Calculations on Li3Cu3V2Se8 [R3m] with r2SCAN yield a net spin moment of 0.00 μ_B/atom.
Calculations on SrSnGeSe3S [P2_1/m] with r2SCAN+rVV10 yield a net spin moment of 0.00 μ_B/atom.
Calculations on YSn2 [Cmcm] with r2SCAN yield a net spin moment of 0.00 μ_B/atom.
Calculations on BaMnSbF [P4/nmm] with r2SCAN yield a net spin moment of 0.00 μ_B/atom.
Calculations on SrAlHO2 [Pmma] with r2SCAN yield a net spin moment of 0.00 μ_B/atom.
Calculations on ordered In1.5Al0.5Se2.5S0.5 [P1] with r2SCAN+rVV10 yield a net spin moment of 0.00 μ_B/atom.
With r2SCAN, we obtain for Co3Al2Si4 [P-3m1] a net spin moment of 0.00 μ_B/atom.
With r2SCAN, we obtain for Rb2LuSi4O10F [P2_1/m] a net spin moment of 0.00 μ_B/atom.